Simulation summary

r2SCAN+rVV10 gives BaCaCl8 (P2/m) a calculated bandgap energy of 2.54 eV.

HSE06 predicts that Cu3NbSe3S (R3m) has a calculated bandgap energy of 2.19 eV.

HSE06 predicts that Si1 Sr1 Zn1 (#194) has a calculated bandgap energy of 0.00 eV.

r2SCAN gives Os4B4H (P-3m1) a calculated bandgap energy of 0.00 eV.

HSE06 gives F1 Ge1 H1 O1 (#19) a calculated bandgap energy of 3.84 eV.

r2SCAN+rVV10 gives Br1 H1 I1 Rb1 (#160) a calculated bandgap energy of 4.62 eV.

DD-r2SCANH with spin-orbit coupling predicts that O4 Th1 Ti1 (#141) has a calculated bandgap energy of 6.38 eV.

r2SCAN predicts that Ti2CO (R-3m) has a calculated bandgap energy of 0.00 eV.

DD-r2SCANH with spin-orbit coupling predicts that Ba3Pb5S8 (P1) has a calculated bandgap energy of 1.59 eV.

HSE06 with spin-orbit coupling predicts that NaCu3Te2 (R-3m) has a calculated bandgap energy of 0.77 eV.

r2SCAN predicts that H6 Lu1 Na1 Ru1 (#216) has a calculated bandgap energy of 3.01 eV.

r2SCAN+rVV10 gives I3 Li1 Pd4 Si1 (#123) a calculated bandgap energy of 0.00 eV.